DFT results

We ran r2SCAN ΔSCF on r2SCAN+rVV10 geometries on a surface Al atom (bonded to 5 O, and to O of the adsorbate; 3.4 Å below the adsorbate-free surface's top heavy atom) beside intact adsorbed H2O on non-crystalline Al2O3 carrying 7.2 OH per nm² of surface (adsorbate coverage of 0.90 per nm²) (remark: one small patch, and a learned potential made the glass; the surface is metastable, as it has a lower form; its calibration, in a metal, may not carry over) and found that its Al 2p3/2 core-electron binding energy (CEBE) from the adsorbate-free substrate's vacuum level on a scale anchored to one measured line is 79.28 eV.